Crystal, Space group, System, Theory, Remark, Result, experimental value
CaPt4Al6, P-6m2, "neutral Al-on-Ca antisite, 66-atom supercell, referenced to the pure elements", r2SCAN+SOC, doubtful: it includes the strain energy of another functional's geometry, formation energy 3.05 eV, -
LaZnAl, Imm2, "(100) surface, 6.9 Å film", PET-MAD-S 1.6 (machine-learned potential), -, surface energy 1.19 J/m2, -
ordered InTe0.5Se0.5, R-3m, "neutral In vacancy, 28-atom supercell, referenced to the pure elements", PBEsol, -, formation energy 0.14 eV, -
Pd5BiSe2, -, "Sb at the Bi position in a sheet, 1 in every 4 substituted", HSE06, -, density of states within about 0.4 eV of the Fermi level 0.302 states/eV per atom, -
Tl2Au4S3, Pmmn, "neutral Tl vacancy, 36-atom cell", PBEsol, doubtful, net spin moment of the cell 0.086 μB; largest spin moment on one atom 0.016 μB, -
Au5Ag4In2, Pbam, -, r2SCAN+D3(BJ), -, density of states within about 0.4 eV of the Fermi level 0.272 states/eV per atom, -
Rb2TeO2F4 (1 0 1), I4/m, 5.1 Å thick, HISS+SOC, -, calculated smallest direct gap 6.523 eV, -
ordered ZnS0.25Te0.75 (1 0 0), I-42m, 11.8 Å thick, HSE06, -, electron affinity 3.41 eV, -
TiAl3-type Pd3In, I4/mmm, "Ge at the In position, 1 in every 8 substituted", PBEsol, -, density of states within about 0.4 eV of the Fermi level 0.540 states/eV per atom, -
TaZn3 (10-11), P63/mmc, 9.4 Å thick, HSE06, doubtful: it includes the strain energy of another functional's geometry, surface energy 2.26 J/m2, -
CoPt5Ni6 (0 0 1), Immm, 16.8 Å thick, PBEsol, -, calculated band gap 0.00 eV, -
La2Pd4Al3Si, P-4m2, -, PBEsol, -, density of states within about 0.4 eV of the Fermi level 0.631 states/eV per atom, -
ZrCuGe, P4/nmm, -, HSE06, -, density of states within about 0.2 eV of the Fermi level 0.320 states/eV per atom, -
Ca3Lu4O9, R3, -, MS1, doubtful: it includes the strain energy of another functional's geometry, formation energy -3.35 eV/atom, -
YZnSn, P63/mmc, -, HSE06, -, density of states within about 0.4 eV of the Fermi level 0.152 states/eV per atom, -
TiRhCu (1 1 0), I4mm, 4.4 Å thick, vdW-DF3-opt2, doubtful: it includes the strain energy of another functional's geometry, surface energy 2.01 J/m2, -
MgYAl4 (10-10), P-3m1, 9.5 Å thick, r²SCAN, -, mean distance to the nearest neighbour 2.821 Å; distance between the film's outermost nuclei 8.113 Å; shortest distance between two atoms 2.610 Å, -
LiSrBO3, P21/c, -, mTASK, -, calculated widest gap near the Fermi level 7.807 eV; calculated gap between filled and empty levels 7.807 eV, "LiSrBO3 (P21/c): optical gap = 5.81 eV (powder, Gd-doped phosphor study, sol-gel, diffuse reflectance)"
AgTlI2 (1 0 0), I4/mcm, 12.3 Å thick, PBEsol, -, surface energy 0.14 J/m2, -
GeTiTe3, -, "neutral Te-on-Ti antisite in a sheet, 30-atom supercell, referenced to the pure elements", HSE06, doubtful: it includes the strain energy of another functional's geometry, formation energy 0.33 eV, -
ordered SnS1.5Se0.5, P3m1, "Sb at the Sn position (next to 6 S), 1 in every 8 substituted", rev-vdW-DF2, -, substitution energy 0.91 eV, -
tetragonal BiOCl, P4/nmm, "neutral O vacancy, 24-atom cell", HSE06@PBE, -, calculated widest gap near the Fermi level 2.401 eV; calculated gap between filled and empty levels 2.401 eV, undoped BiOCl (P4/nmm): band gap = 3.22 eV
PtPdTe3S, -, "Ni at the Pt position in a sheet, 1 in every 4 substituted", HSE06, doubtful: it includes the strain energy of another functional's geometry, substitution energy 0.67 eV, -
Sc2TiSnN, P4/mmm, -, PBEsol, -, elastic constant C33 279.4 GPa; elastic constant C44 77.22 GPa; Poisson's ratio (Hill average) 0.258, -